Calculated properties

An O atom (neighbours Zn at 1.90 Å (which has 4 O), Zn at 1.97 Å (5 O), In at 2.11 Å (6 O), Zn at 2.26 Å (5 O)) in InGaZnO₄ in the amorphous phase (pristine, quenched model 3, 1 eV broadening, energies calibrated against the measured ZnO peak) was studied in r2SCAN with half a core hole (remark: not checked against measurements; a learned potential made the glass), where its oxygen K-edge photoabsorption cross section at peak 1 of 3 equals 0.91 Mb, its maximum cross-section σ_max of O K-edge absorption peak 2 of 3 equals 1.17 Mb and its O K-edge XANES peak cross-section (peak 3 of 3) equals 0.82 Mb.